Simulation summary

amorphous InGaZnO4 with 6.9 OH per nm², reaction O-Hf(NEtMe)3* + H2O → O-Hf(NEtMe)2(OH)* + HNEtMe (co-reactant's ligand exchange; following O-H* + Hf(NEtMe)4 → O-Hf(NEtMe)3* + HNEtMe; the grafted Hf is bonded to two O of the surface), 1.16 nm² cell / transition-state theory on rev-vdW-DF2//r2SCAN+rVV10 (remark: r2SCAN+rVV10 missed its lab check on barriers; one patch of a glass that a learned potential made; the reference surface relaxed to a lower form) / log10 of the rate constant of crossing the barrier in s⁻¹ (from the adsorbed state, 400 °C) 8.8
a-InGaO (In:Ga = 1:2), Ga atom (neighbours O at 1.87, 1.90, 1.98, 2.00 and 2.09 Å; nearest metal In at 3.08 Å; 2.7 Å from the defect) at interstitial H (charge +1; as a hydroxyl; nearest metals Ga at 2.3 Å, In at 2.4 Å, In at 2.6 Å, Ga at 2.7 Å and In at 2.9 Å) / HSE06 ΔSCF on r2SCAN geometries (remark: not checked against measurements; a learned potential made the glass; without the cell's charged background, about 0.2 eV higher per unit of positive charge) / core-level Ga 2p binding-energy shift (relative to its element's mean in the defect-free film) -0.03 eV
zinc-blende CdTe (F-43m), P on Te's site next to a vacancy of Te, charge +1, Cs symmetry, local vibrational mode: the highest of 4 found about its light atoms, mainly a stretch of Cd-P / PBEsol at r2SCAN's lattice / harmonic wavenumber (64-site cell, one k-point) 323 cm-1
amorphous In-Ga oxide (In:Ga = 2:1), O atom (bonded to 3 In and 1 Ga at 1.90 to 2.52 Å), defect-free, quenched sample 7 / r²SCAN (remark: such values missed their lab check; a learned potential made the glass; the sign means little, as η is near 1) / quadrupole coupling C_Q of ¹⁷O 3.18 MHz / field-gradient asymmetry η 0.94
amorphous In-Zn oxide (In:Zn = 5:1), O atom (bonded to 3 In and 1 Zn at 1.89 to 2.23 Å), defect-free, quenched sample 5 / HSE06 on r2SCAN geometries (remark: such values missed their lab check; a learned potential made the glass) / quadrupole coupling C_Q of ¹⁷O -1.87 MHz
single WSe2 sheet, one impact of a neutral 25 eV Ar atom, incident normally, aim point 0.1 Å from the uppermost atom, Se, path passing top-level Se at 0.10 Å and W 1.7 Å below the top at 1.81 Å, slab at 0 K, at the instant the projectile feels the largest force / RPBE on r2SCAN geometries (remark: not checked against measurements; one trajectory, not a mean) / potential energy (relative to the slab at rest and the projectile far away) 17.77 eV
4H-silicon carbide, F_i–C_Si pair, at the h site of Si, total magnetic moment 0 μ_B for q = +1 and 1 μ_B for q = 0 / HSE06 + one-dimensional multiphonon theory (remark: one charge is never the lowest (negative U); other routes probably dominate; such values missed their lab check badly, and real capture can be far faster) / direct multiphonon capture cross-section at 150 K (hole capture at charge 0) 4.4e-20 cm² / direct multiphonon capture cross-section at 450 K (hole capture at charge 0) 1.4e-19 cm² / direct multiphonon capture coefficient at 300 K (hole capture at charge 0) 5.5e-13 cm³/s / activation energy of the capture cross-section near 300 K (hole capture at charge 0) 0.04 eV
quartz (silicon dioxide) (P3_221), Va_O–F_O pair, N↑ − N↓ equivalent to 0 μB at q = +3 and 1 μB at q = +2, higher-lying local minimum at q = +2 / DD-r2SCAN (remark: one charge is never the lowest (negative U); the pair isn't bound at some charges; an unsure charge correction) / mass-weighted displacement ΔQ between the charge states (+3/+2) 10.06 amu^½ Å / largest displacement of an atom between the charge states (+3/+2) 1.01 Å
thermal ALD of CuAl on Al/Cu-terminated η2-CuAl(001) (axes b < c < a) from Cu(hfac)2, then AlH3(N(CH3)3), doses: 10 Pa for 2 s then 100 Pa for 10 s, with 5 s purges, hfac: hexafluoroacetylacetonate / a mean-field microkinetic model on rev-vdW-DF2 (worse than guessing on published processes) (remark: this model missed its lab check; the precursor already loosens a ligand as it lands; the model has no sink for the precursor's carbon, so any that stays limits growth; some by-products' volatility is assumed; saturation is unsure, as dense layers rebuild the surface; by-products leave only because the model's crowding weakens their binding; the cycles deposit an excess of the co-reactant's metal, with solid Al2O3 favoured; the co-reactant alone keeps depositing its own metal) / net Al growth per cycle (100 °C) 360 atoms/nm² / net Cu growth per cycle (100 °C) 0.00 atoms/nm² / net Al growth per cycle (200 °C) 80000 atoms/nm² / net Cu growth per cycle (200 °C) 0.00 atoms/nm²
amorphous 2:1:3 indium-gallium-zinc oxide, In atom (bonded to 6 O at 2.08 to 2.35 Å), defect-free quenched configuration #4 / r²SCAN (remark: such values missed their lab check, which had only other elements; a learned potential made the glass) / quadrupole coupling C_Q of ¹¹⁵In 278 MHz / field-gradient asymmetry η 0.32
amorphous 1:1:4 indium-gallium-zinc oxide, In atom (neighbours O at 2.11, 2.18, 2.21, 2.21, 2.22 and 2.53 Å; nearest metal Zn at 2.91 Å; 3.64 Å from the defect) at an O vacancy with one H 3.6 Å away (charge 0; as H on metal; the missing O was bonded to 2 In and 2 Zn; the metals nearest to the vacant site are In at 1.9 Å, In at 2.2 Å, Zn at 2.3 Å, Zn at 2.5 Å and In at 3.5 Å) / LAK on r2SCAN geometries (remark: not checked against measurements; a learned potential made the glass; it may ionize in a larger cell; the isotropic part lacks core polarization; this form is never the stable one in HSE06) / isotropic ¹¹⁵In hyperfine coupling 33.3 MHz / principal ¹¹⁵In hyperfine value (smallest in size) 31.9 MHz / principal ¹¹⁵In hyperfine value (middle in size) 32.3 MHz / principal ¹¹⁵In hyperfine value (largest in size) 35.7 MHz
β-Ga2O3 (C2/m), Be on Ga's site, tetrahedral Ga site, charge +1, no free-carrier scattering, 1e20 defects/cm³ / PBEsol (partly with r2SCAN force constants) + T-matrix and Boltzmann transport (remark: the same calculation in r2SCAN missed its lab check on dopants that give free carriers; the defect's scattering is probably a little low; the longest shear waves are probably too slow) / mean phonon-defect scattering rate (1 THz) 1.4 ns⁻¹
Si0.5Ge0.5(100)-(2×1), with one Cl on each dimer atom, etch step (*Si)SiCl3 → *SiCl + SiCl2(g) (SiCl2 leaving; once the site has reacted with 2 HCl), at the Si that starts bonded to Cl at 2.04, Cl at 2.04, Cl at 2.04 and Si at 2.38 Å, whose 2.04 Å bond breaks, whose 2.38 Å bond breaks, 1.22 nm² cell / rev-vdW-DF2//r2SCAN+rVV10 (remark: r2SCAN+rVV10 missed its lab check on barriers; includes the strain of a crowded layer; one random arrangement of the alloy) / activation barrier 1.39 eV
amorphous 3:1:1 indium-gallium-zinc oxide, O atom (bonded to 3 In and 1 Zn; 3.91 Å from the defect) at an O vacancy holding one H (charge -1; as H on metal; the missing O was bonded to 2 In and 2 Zn; nearest metals Zn at 1.7 Å, In at 1.9 Å, Zn at 2.2 Å, In at 2.4 Å and Zn at 3.3 Å) / r²SCAN (remark: such values missed their lab check; a learned potential made the glass; it may ionize in a larger cell; metals trap two of the electrons, and in HSE06 such forms are almost never as stable as charge +1) / quadrupole coupling C_Q of ¹⁷O -0.77 MHz / field-gradient asymmetry η 0.46
elementary step CH3OH* → CH3* + OH* over Mo(110) in the presence of 3.6 preadsorbed PF3 species per nm², cell cross-section 1.12 nm^2 / harmonic transition-state theory on RPBE//rev-vdW-DF2 / log10 of the forward rate constant in s⁻¹ (200 °C) 2.4 / log10 of the forward rate constant in s⁻¹ (300 °C) 4.5 / log10 of the forward rate constant in s⁻¹ (400 °C) 5.9 / log10 of the backward rate constant in s⁻¹ (300 °C, per site at unit coverages) -12.4
vacuum-separated ZrO2 (-111) slab containing 6 cation layers and constructed from the monoclinic structure (space group P21/c), 2 × H2O on each surface, 2 La replacing Zr with 1 O vacancy per 44 Å², dopants in cation layer 1 / r2SCAN+rVV10 (remark: not checked against measurements; includes a lasting rearrangement of the host; sensitive to the arrangement of H) / change on doping in the vacuum-level step (face near the dopants minus far face) -0.33 eV
cubic diamond (carbon), H_i–S_C pair, charge 0, spin 1/2, about Cs symmetry, nucleus: C with 4 C at 1.54 to 1.57 Å, 2.8 Å from the atom with the most spin / r2SCAN on HSE06 geometries / net spin on the atom (in its Voronoi cell) 0.010 electrons
β-Si3N4 (P63/m), Ge on Si's site next to interstitial H, net spin 1 μB at charge -2 and 0 μB at charge -3, in a metastable form at charge -3 / HISS (remark: it has rearranged away from the named sites; one charge is never the lowest (negative U); the pair isn't bound at some charges; such values missed their lab check) / emission width at 0 K (hole capture at charge -3) 0.61 eV
ruthenium monosilicide (Pm-3m), Ni_Ru, chemical-potential range limited by precipitation of the pure elements or by vacancies forming spontaneously, without other compounds as competing phases / r²SCAN (remark: not checked against measurements) / solution energy (Ru-rich, Ni from bulk Ni) 0.57 eV / solution energy (Si-rich, Ni from bulk Ni) 0.30 eV
hydroxylated bixbyite In2O3(111), with 3.4 bridging OH per nm², reaction O-H* + InMe2(dmp) → O-InMe(dmp)* + CH4 (first ligand exchange; dmp = 3-dimethylaminopropyl), 1.78 nm² cell / RPBE//r2SCAN+rVV10 (remark: not checked against measurements; a bond of the adsorbed molecule has already changed) / adsorption energy before reaction (negative if bound) 0.20 eV
an extra Rh atom in amorphous TeO2, charge +2, Fermi level at mid-gap, mean over cells' lowest sites / PBEsol on r2SCAN geometries (remark: not checked against measurements; a learned potential made the glass) / solution energy (against bulk Rh) 1.66 eV / solution energy (against a free Rh atom) -5.02 eV
amorphous 2:3:1 indium-gallium-zinc oxide, O atom (bonded to 3 Ga at 1.85 to 1.95 Å), defect-free quenched configuration #8 / HSE06 on r2SCAN geometries (remark: such values missed their lab check; a learned potential made the glass) / quadrupole coupling C_Q of ¹⁷O 6.55 MHz
cubic yttrium(III) oxide (Ia-3), F_O–F_O pair, charge state 0 / r²SCAN (remark: such values missed their lab check, which had only other elements) / initial-state Y 3d binding-energy shift from the perfect crystal (one atom 3.9 Å from the defect's centre) 0.23 eV / initial-state Y 3d binding-energy shift from the perfect crystal (one atom 4.2 Å from the defect's centre) -0.20 eV
α-Al2O3 (R-3c), C on Al's site, net spin 1 μB at charge +2 and 0 μB at charge +1 / HISS (remark: this method missed its lab check) / transition level above valence band (+2/+1) 1.14 eV / transition level below conduction band (+2/+1) 8.31 eV